When Ca in W at 700 K is calculated with DFT (r2SCAN), the grain boundary segregation free energy is -1.748 eV, the minimum segregation energy is -2.001 eV and the volume change per dissolved impurity atom is 5.080 Å^3.
When the BaTiO₃/SrSnO₃ heterojunction, (001) orientation, at the in-plane lattice constant of PrScO₃ is calculated with a dielectric-dependent hybrid+SOC (remark: this method failed a lab check: barrier for electrons), the CBM of SrSnO₃ relative to BaTiO₃ is 0.203 eV.
When P substituting for Ge or Si at the C49-TiSi₂(010)/Si₀.₅Ge₀.₅(001) interface (at a coverage of 1.62 × 10¹⁴ atoms cm⁻²) is calculated with DFT (r2SCAN) (remark: an idealized interface; this method failed its lab check), the energy for Ge-site substitution in the Si₀.₅Ge₀.₅ interior with respect to the main interfacial site is 1.77 eV, the energy for Si-site substitution in the Si₀.₅Ge₀.₅ interior with respect to the main interfacial site is 1.84 eV, the energy change on moving the dopant from the main interface site to the Ge site in the sixth atomic layer on the Si₀.₅Ge₀.₅ side is 1.66 eV, the E(Si site, Si₀.₅Ge₀.₅ atomic layer 3) − E(main interface site) is 1.25 eV, the energy difference ΔE for Si-site substitution in the first Si₀.₅Ge₀.₅ atomic layer, measured from the main interface site is 0.77 eV and the substitutional site energy on the Si site in the first atomic layer of C49-TiSi₂, relative to the main interface site is 0.00 eV.
When Ti2N on β-Ga2O3(001) is calculated with r²SCAN with HSE06 band edges (remark: this method failed its lab check), the electron barrier height is -0.12 eV and the hole barrier height is 4.30 eV.
When R-3m Bi₂Te₃(0001) covered by P-6m2 TaN(10-11) is calculated with r²SCAN+rVV10 (remark: this method failed a lab check: work of separation), the work of separation is 2.08 J m⁻².
When Fe(110) bonded to rhombohedral trifluoride-type AlF₃(11−20) is calculated with r²SCAN+rVV10 with HSE06 band edges, the electron barrier height is 3.39 eV.
We ran DFT (r2SCAN) on the AlGaAs₂(001)–RhPb₂ interface and found that its specific interface energy γ_i is 0.62 J m⁻².
When Fm-3m SnTe(111) covered by P4₁2₁2 TeO₂(110) is calculated with r²SCAN+rVV10, the work of separation is 0.75 J m⁻², the shortest distance across the interface is 2.05 Å and the interface dipole (ID) is -0.77 eV.